DFT results

According to r²SCAN+rVV10, RhCuGa2 (space group Cmme, no. 67) has a V/N of 13.3 Å3/atom.

According to r²SCAN+rVV10, RbNb2W13Bi2 (space group P4/nmm, no. 129) has a V/N of 20.7 Å3/atom.

At the r²SCAN+rVV10 level, ThZrBi (space group I4/mmm, no. 139) shows a V/N of 28.0 Å3/atom.

At the r2SCAN meta-GGA level, VFeB6 (space group P63/mmc) shows a V/N of 8.3 Å3/atom.